First-principles data

According to r2SCAN+rVV10, a free-standing (100) film of 6 cation layers cut from antipolar orthorhombic (Pbca) Hf0.5Zr0.5O2 (indexed on a 10.0 × 5.2 × 5.1 Å cell, Hf and Zr in alternate planes, with 1 HCl taken up on each face per 27 Å² cell) (remark: not checked against measurements) has a surface stress along the 5.06 Å cell edge (tensile positive) of -1.51 N/m, a surface stress perpendicular to the 5.06 Å cell edge (tensile positive) of -0.90 N/m and a magnitude of the shear component of the surface stress along the 5.06 Å axis of 0.01 N/m.